{"compound": "PbSnK₄Se₂Te₂", "space_group": "Pm", "method": "TM", "volume [Å³ per atom]": 39}
{"compound": "MnCu2Al Heusler alloy", "space_group": "Fm-3m", "method": "GGA-PBEsol", "remark": "without LO-TO splitting", "maximum zone-center phonon frequency (no LO-TO splitting) [cm⁻¹]": 291}
{"compound": "PdPtTi₂", "space_group": "Cmmm", "method": "optB88-vdW", "formation energy [eV per atom]": -0.7}
{"compound": "W₂TiZrN₂", "space_group": "Amm2", "method": "r2SCAN+SOC", "computed VBM–CBM gap [eV]": 0.0}
{"compound": "ordered Sn₁.₅Si₀.₅C₃", "space_group": "R3m", "method": "r²SCAN", "lowest q = 0 optical phonon frequency ν_opt (minus sign if imaginary) [cm⁻¹]": 45.22}
{"compound": "hexagonal Ge₂Bi₂Te₅", "method": "r2SCAN+rVV10", "remark": "without LO-TO splitting", "maximum zone-center phonon frequency (no LO-TO splitting) [cm⁻¹]": 160}
{"compound": "Sn2ZnO3", "space_group": "C2/m", "method": "GGA-PBEsol", "formation energy [eV per atom]": -1.1}
{"compound": "Zn₆Zr₄NbTi", "space_group": "I4/mmm", "method": "r²SCAN", "density [g/cm^3]": 7.129, "average nearest-neighbor distance [Å]": 2.808, "lattice constant a [Å]": 4.680, "unit-cell parameter c [Å]": 19.10, "avg. distance from Ti to its 8 NNs [Å]": 2.745, "avg. distance from Nb to its 8 NNs [Å]": 2.745}
{"compound": "MgBi4O8", "space_group": "P-1", "method": "r²SCAN", "remark": "without LO-TO splitting", "maximum zone-center phonon frequency (no LO-TO splitting) [cm⁻¹]": 557}
{"compound": "NiZn₅O₆", "space_group": "C2/m", "method": "HSE", "volume [Å³ per atom]": 10}
{"compound": "Zn₂MgS₃", "space_group": "I-4m2", "system": "applied [001]–[110] shear of +1.5%", "method": "MACE-MPA-0 (machine-learned potential)", "energy relative to the unstrained structure [meV/atom]": 0.533, "shear stress [GPa]": 0.537}
{"compound": "Sc₂RbBr₇", "space_group": "Cmmm", "method": "GGA-PBEsol", "lowest q = 0 optical phonon frequency ν_opt (minus sign if imaginary) [cm⁻¹]": 31.38, "⟨ε∞⟩": 4.543, "polarization-averaged long-wavelength refractive index": 2.131}
{"compound": "SiPb", "space_group": "Iba2", "method": "HSE12s", "volume [Å³ per atom]": 27}
{"compound": "SnGa₅", "space_group": "Cmmm", "method": "r²SCAN", "volume [Å³ per atom]": 20}
{"compound": "Zn₇HgS₆Te₂", "space_group": "P3m1", "system": "(0001)-plane biaxial strain: +2%", "method": "PET-OMat-S+D3(BJ) (machine-learned potential)", "energy relative to the unstrained structure [meV/atom]": 6.286, "average in-plane normal stress (+ tensile, − compressive) [GPa]": 2.179}
{"compound": "PtRuW₂", "space_group": "P4/mmm", "method": "r²SCAN", "formation energy [eV per atom]": -0.2}
{"compound": "Ag₂KSb", "space_group": "Fm-3m", "system": "at the lattice parameters of KNa₂Sb", "method": "GGA-PBEsol", "average nearest-neighbor distance [Å]": 3.323, "mean distance between the silver site and the 8 closest atoms [Å]": 3.323}
{"compound": "Zn₃AgRh₂", "space_group": "Cmmm", "method": "GGA-PBEsol", "volume [Å³ per atom]": 14}
{"compound": "Al₅Ga₂P₄As₃", "space_group": "R3m", "method": "r²SCAN", "directionally averaged hole effective mass (harmonic mean) [m0]": 0.303}
{"compound": "Co₂CaSi₂", "space_group": "I4/mmm", "system": "uniaxially strained by +2% along [110]", "method": "HSE", "lowest q = 0 optical phonon frequency ν_opt (minus sign if imaginary) [cm⁻¹]": 204.8}
{"compound": "ZrZnIn", "space_group": "P63/mmc", "method": "r2SCAN+rVV10", "volume [Å³ per atom]": 19}
{"compound": "RhAlMo₂", "space_group": "I4/mmm", "method": "LDA", "formation energy [eV per atom]": -0.3}
{"compound": "InAuMg₂", "space_group": "P4/mmm", "method": "GGA-PBEsol", "volume [Å³ per atom]": 19}
{"compound": "InGa3As2Sb2", "space_group": "Pm", "method": "GGA-PBEsol", "bulk modulus B0 [GPa]": 56}